{"formula": "zinc oxide", "case": "As_Zn, charge +2, spin 1/2, about C3v symmetry, nucleus: Zn with 4 O at 1.94 to 2.16 Å, 3.35 Å from the atom with the most spin, mean of 3 alike", "xc": "PBEsol on HSE06 geometries", "remark": "this charge is never the stable one; the isotropic part lacks core polarization", "isotropic ⁶⁷Zn hyperfine coupling a [MHz]": 3.60, "axial ⁶⁷Zn hyperfine coupling b (A∥ = a + 2b) [MHz]": 0.30}
{"formula": "IGZO", "sg": "P2/m", "case": "Zn_In, Ga and Zn ordered in rows, charge 0, spin 1/2, on the In site with 6 O at a mean 2.19 Å, about C2h symmetry, nucleus: Zn with 4 O at 1.97 to 2.00 Å, 2.0 Å from the atom with the most spin, mean of 4 alike", "xc": "HSE06", "remark": "the isotropic part lacks core polarization", "isotropic ⁶⁷Zn hyperfine coupling a [MHz]": -9.59, "axial ⁶⁷Zn hyperfine coupling b (A∥ = a + 2b) [MHz]": 1.29}